Computed values

## clean Al(111), surface Al atom (bonded to 7 Al, and to N of the adsorbate; level with the adsorbate-free surface's top heavy atom) beside the adsorbed product of the step N2H4 → NHNH2* + H* (N2H4 dissociates at a bond to H), adsorbed at an areal density of 0.91/nm²
PBEsol ΔSCF on r2SCAN+rVV10 geometries results
remark: its lab check passed, but had no case like this; the product may have lower forms
core-level Al 2p3/2 binding energy (from the Fermi level, calibrated to one measured line): 72.95 eV
core-level Al 2p3/2 binding-energy shift (relative to the substrate's own line): 0.30 eV

## amorphous indium-zinc oxide (1:2 In:Zn), O atom (bonded to 1 In and 3 Zn at 2.01 to 2.21 Å), pristine, quenched model 7
HSE06 on r2SCAN geometries results
remark: such values missed their lab check; a learned potential made the glass
quadrupole coupling C_Q of ¹⁷O: 3.38 MHz

## second transition state of water-phase Si-N scission in the silicon nitride model SiF₃-N(SiH₃)₂ by F⁻, 1 further explicit water, etchant at 1 mol/L, associative path; at this point: Si-O forms
ωB97M-V/SMD//B3LYP-D4 results
Si-N Wiberg bond order (bond to the leaving group): 0.67
intrinsic atomic orbital charge on the central Si: 1.97 e
intrinsic atomic orbital charge on the leaving N: -1.34 e
Si-O Wiberg bond order (forming bond): 0.10

## N₂H₄ on unpassivated, bare Cu(100), non-dissociative adsorption, θ = 0.99 nm⁻²
RPBE results
remark: the same calculation in r2SCAN+rVV10 missed its lab check
adsorption energy (negative if bound): -0.33 eV

## zirconium diboride (P6/mmm), AlB₂ structure, under uniaxial tensile stress along [2-1-10]
DFT (r2SCAN) results
remark: past the first instability in r2SCAN
transverse strain (perpendicular to the load and to [0001], at 12.5% tensile strain): -0.2 %
transverse strain (perpendicular to the load and to [0001], at 15% tensile strain): -0.2 %
transverse strain (perpendicular to the load and to [0001], at 17.5% tensile strain): -0.3 %
transverse strain (perpendicular to the load and to [0001], at 20% tensile strain): -0.5 %
transverse strain (perpendicular to the load and to [0001], at 22.5% tensile strain): -0.6 %
transverse strain (perpendicular to the load and to [0001], at 25% tensile strain): -0.7 %

## monoclinic hafnia (P2₁/c), As incorporated on the O sublattice, 3-fold O site, q = +1, relaxed to an off-site As_i–V_O-like geometry, no phonon–carrier scattering, isotropic average
r2SCAN + T-matrix and Boltzmann transport results
remark: this method missed its lab check on dopants that give free carriers; the defect's scattering is probably a little low; the host's anharmonic force constants fit less well than usual
threshold defect concentration (lowering the lattice thermal conductivity at 300 K by 10%): 2.2e+19 cm⁻³
threshold defect concentration (lowering the lattice thermal conductivity at 300 K by 50%): 3.5e+20 cm⁻³

## threefold-coordinated Si atom with one dangling bond and three O neighbours, near the interface between SiO₂ and Si₀.₇₅Ge₀.₂₅(110) strained to the Si lattice, 4.3 Å into the amorphous SiO2 from interface 2, total charge 0, reaction: Si-H + NH3 → Si-NH2 + H2
DFT (r2SCAN) results
remark: one path at one site in one model; an end point may not be fully relaxed; may include a change elsewhere in the stack; the path dips below its start; the path dips below its end; the reactants have a lower arrangement; not checked against measurements
reaction energy (final less initial state): -0.59 eV

## zinc-blende gallium(III) arsenide, complex of H in an interstitial position and B incorporated on the Ga sublattice, charge +1, Cs symmetry, local vibrational mode: the 2nd highest of 6, shared by the defect's B and H
RPBE at r2SCAN's lattice results
remark: the structure may be metastable in r2SCAN
harmonic wavenumber (64-site cell, one k-point): 607 cm-1